First-principles data

I2 Si1 Tm2 in R-3m, No. 166, U: 5, valence: 3 by r²SCAN+U, with Tm³⁺ and U = 5 eV -> r2SCAN+U bandgap with 4f electrons treated as valence 0.16 eV